## FeNiSbBr (space group P3m1, #156)
LDA results
magnetic moment per atom: 0.50 Bohr magnetons per atom

## CdCoTe2 (space group R3m)
LDA results
remark: not the ground state
magnetic moment per atom: 0.33 Bohr magnetons per atom